Computed values

crystal & system & functional & remark & (+4/+3) charge transition level above the VBM of amorphous InGaZnO4 [eV] \\
\hline
near-interfacial V_O defect with one S atom added, a-SiO2 on a-InGaZnO4 & in the amorphous InGaZnO4, 6.4 Å away from interface 1 & r2SCAN & one site in one model; one charge is only metastable; the glass itself may hold the carrier; includes a wider rearrangement of the stack; an unsure charge correction; the same calculation in HSE06 missed its lab check & 2.02 \\